PBE0 gives ordered BiSb3Se0.5S0.5Te5 (space group Pm) (remark: doubtful: it includes the strain energy of another functional's geometry) an energy of mixing from BiSb3SeTe5 and BiSb3STe5 in the R3m structure of 1.247 meV/atom.